When gaseous Ge(OMe)2⁻ (doublet, anion of: dimethoxogermanium) is calculated with ωB97X-D3(BJ), the net Hirshfeld charge on the Ge atom is -0.17 e, the Hirshfeld q(OMe) per ligand is -0.41 e, the Hirshfeld spin density on Ge is 0.83 and the sum of Hirshfeld atomic spin populations within each methoxy group is 0.09. We ran ωB97X-D3(BJ) on gaseous GeMe4 (name: tetramethylgermane) and found that its net Hirshfeld charge on the Ge atom is 0.40 e and its net Hirshfeld charge of each methyl (CH3) ligand is -0.10 e. We ran ωB97X-D3(BJ) on gaseous Ge(NMe2)2⁻ (doublet, anion of: bis(dimethylamido)germanium) and found that its net Hirshfeld charge on the Ge atom is -0.20 e, its Hirshfeld partial charge on each N(CH3)2 ligand is -0.40 e, its Hirshfeld spin density on Ge is 0.76 and its spin population per NMe2 group (Hirshfeld) is 0.12. When gaseous GeH3(NHtBu) (name: (tert-butylamino)germane) is calculated with ωB97X-D3(BJ), the net Hirshfeld charge on the Ge atom is 0.32 e, the minimum q_Hirshfeld among terminal H ligands of the central Ge atom is -0.08 e, the highest Hirshfeld charge on a terminal H atom bonded to the central Ge is -0.07 e and the Hirshfeld charge on the tert-butylamido ligand is -0.11 e.